Simulation summary

| crystal | space group | case | theory | remark | result |
|---|---|---|---|---|---|
| CaO₂ | Pna2₁, no. 33 | (001)-plane biaxial strain: -3% | BLYP | - | E(ε) − E(0) 11.66 meV per atom; average in-plane stress (tensile positive) -4.768 GPa |
| Co₂Si | P6̄2m, no. 189 | - | PET-OMat-S (machine-learned potential) | without LO-TO splitting | highest optical phonon frequency at Γ 499 cm-1 |
| Mg₄Te₅O₃ | R3, no. 146 | - | r²SCAN | doubtful: the cell and its end members may not have kept one structure | mixing enthalpy with respect to Pa3̄ MgO₂ and Pa3̄ MgTe₂ 113.8 meV per atom |
| Ba₂Ag₂SeTeF₂ | P4mm, no. 99 | (100)-plane biaxial strain: -1.5% | PET-MAD-S 1.6 (machine-learned potential) | - | volume per atom 23.4 Å3/atom |
| Zr₂V₃Al | R3̄m, no. 166 | - | BEEF-vdW | - | near-Fermi-level density of states (DOS, window half-width ≈ 0.2 eV) 1.781 states/eV per atom |
| Pd₅AgS | P4/mmm, no. 123 | - | HSE06 | - | heat of formation -0.23 eV/atom |
| MgScIrRh | F-43m | - | r²SCAN | - | lowest zone-center optical phonon frequency (negative if imaginary) 149.6 cm-1; total EPC strength λ 0.148; electron MFP at 300 K 24.80 nm |
| L10 NiFe | - | (110)-plane biaxial strain: +1.5% | r²SCAN | without LO-TO splitting | highest optical phonon frequency at Γ 299 cm-1 |
| TiWSTe₃ | Cm, no. 8 | - | PBEsol+DMFT | - | computed band gap 0.00 eV |
| BaRhGeSi₂ | I4mm, no. 107 | - | LDA | - | near-Fermi-level density of states (DOS, window half-width ≈ 0.2 eV) 0.412 states/eV per atom |
| delafossite AgAlO₂ | R3̄m, no. 166 | - | PET-OMAD-S (machine-learned potential) | - | second-order elastic constant C44 20.37 GPa; Hill-averaged Poisson ratio 0.330 |
| Cu₂ZnIn₂Se₅ | Cm, no. 8 | - | MACE-MPA-0+D3(BJ) (machine-learned potential) | - | volume per atom 24.1 Å3/atom |
| V₄Mn₅Os | Cmmm, no. 65 | - | r²SCAN | doubtful | net magnetic moment μ 0.89 Bohr magnetons per atom |
| BaLaCuO₄ | I4mm, no. 107 | (001)-plane biaxial strain: +2% | MACE-MPA-0 (machine-learned potential) | without LO-TO splitting | highest optical phonon frequency at Γ 488 cm-1 |
| Ge₇C | Cm, no. 8 | - | SevenNet-0 (machine-learned potential) | doubtful: it relaxed to a cell whose proportions differ from the given one's by over 8% | lowest zone-center optical phonon frequency (negative if imaginary) 48.27 cm-1 |
| GeAsSe | Pnna, no. 52 | ε = +2.25% along [010], all other strain components zero | rVV10 | - | E(ε) − E(0) 2.597 meV per atom; uniaxial tensile stress (negative in compression) 1.372 GPa |